Calculated properties

[r²SCAN] TaZn5Ga3 (Cmcm): total magnetic moment per atom = 0.0 μ_B/atom
[r²SCAN] tetragonal Li₂BaF₄ (I422): total magnetic moment per atom = 0.0 μ_B/atom
[PBE] rhombohedral KHfAsTe (R3m): total magnetic moment per atom = 0.0 μ_B/atom
[r2SCAN+rVV10] tetragonal EuPb (P4/mmm): total magnetic moment per atom = 0.0 μ_B/atom
[PBE] cubic MnGa₄ (Im-3m): total magnetic moment per atom = 0.0 μ_B/atom
[PBE] hexagonal Dy₅Ge₃As (P6₃/mcm) (remark: 4f moments left out): total magnetic moment per atom = 0.0 μ_B/atom
[r²SCAN] monoclinic LiBeBN₂ (P2/m): total magnetic moment per atom = 0.0 μ_B/atom
[r2SCAN+D4] triclinic (NHCl₂)(Cl₂) (P-1): total magnetic moment per atom = 0.0 μ_B/atom
[r²SCAN] orthorhombic VTcB₂ (Amm2): total magnetic moment per atom = 0.0 μ_B/atom
[r²SCAN] hexagonal NaZnAs (P-6m2): total magnetic moment per atom = 0.0 μ_B/atom
[r²SCAN] hexagonal GdPdPb (P-62m): total magnetic moment per atom = 0.0 μ_B/atom
[PBE] ErAl3(BO3)4 (R32) (remark: 4f moments left out): total magnetic moment per atom = 0.0 μ_B/atom
[r²SCAN] hexagonal Li₃Ca₂Ni₃N₃ (P-62m) (remark: the magnetic order is undecided): total magnetic moment per atom = 0.1 μ_B/atom
[HSE06] orthorhombic TaON (Pca2₁): total magnetic moment per atom = 0.0 μ_B/atom
[r²SCAN] L10 NiCu (P4/mmm): total magnetic moment per atom = 0.2 μ_B/atom
[PBE] orthorhombic NaRhPtB₂ (Fdd2): total magnetic moment per atom = 0.0 μ_B/atom